compound  space group  case  method  remark  result
VCu  Pm$\bar{3}$m  with the lattice vectors of VRu  HSE06  -  C44 85.14 GPa; Voigt-Reuss-Hill Poisson ratio ν$_{VRH}$ 0.373
C3H5N5  P21/c  -  rVV10  without LO-TO splitting  ω$_{max}$(Γ) 3188 cm⁻¹
Ti$_{7}$Ni$_{6}$  R$\bar{3}$m  biaxially strained by +0.75% in the (0001) plane  BEEF-vdW  -  electronic DOS in a window of about ±0.4 eV centered on the Fermi energy 1.271 states/eV per atom
PtCoNi$_{4}$  Pmmm  -  PBEsol  -  electronic DOS in a window of about ±0.2 eV centered on the Fermi energy 1.256 states/eV per atom; spin polarization around the Fermi energy -69.38 %; largest local magnetic moment (spin contribution) 1.799 μB